Formula & Case & Method & Remark & Result \\
\hline
amorphous In-Ga-Zn oxide (In:Ga:Zn = 4:1:1) & Ga atom (bonded to 5 O at 1.86 to 2.09 Å), defect-free, quenched sample 7 & r2SCAN & such values missed their lab check; a learned potential made the glass; the sign means little, as η is near 1 & quadrupole coupling C_Q of ⁷¹Ga -24.9 MHz; field-gradient asymmetry η 1 \\
Cu(cyclo-CCHCHCHCH)* → Cu* + cyclo-CCHCHCHCH* on Cu(111) & - & RPBE//rev-vdW-DF2 & an adsorbate's ring lies on the surface, and has nearly left its metal & activation barrier from the adsorbed reactant 0.62 eV \\